Computed values

chalcopyrite LiInTe2 (space group I-42d), +1.6% biaxial strain in the (110) plane by r2SCAN => lattice strain perpendicular to the (110) planes -1.261 %
tetragonal CoPd₃ (space group P4/mmm) by SOGGA (remark: without LO-TO splitting) => highest optical phonon frequency at Γ 258 cm^-1
monoclinic Cu₂Ga₄As₂SeS₃ (space group C2) by r2SCAN => mean atomic volume 20.5 Å3/atom
Mg2YSbO6 (space group R-3) by r2SCAN => lowest zone-centre optic mode frequency (negative when imaginary) 166.2 cm^-1, direction-averaged optical dielectric constant 3.334, n_avg (long-wavelength limit, mean over directions) 1.826, optical birefringence (extraordinary minus ordinary) 0.006
tetragonal Sr₂NbO₄ (space group I4/mmm) by MACE-MPA-0 (machine-learned potential) => bulk modulus B 118 GPa
orthorhombic Pb₂SiS₄ (space group Ama2) by LDA (remark: doubtful: it includes the strain energy of another functional's geometry) => formation energy from the elements -0.67 eV atom⁻¹
tetragonal Mg₆CuZn (space group I4/mmm) by r2SCAN => phonon-induced electrical resistivity parallel to the basal plane at 300 K 6.342 μΩ cm, ρph(300 K) along c 6.424 μΩ cm, λep 0.346, electronic mean free path ℓ at 300 K 16.01 nm
Ti2VSi2 (space group P4/mbm), +1% uniaxial strain along [110], other dimensions held by r2SCAN => lowest zone-centre optic mode frequency (negative when imaginary) 147.2 cm^-1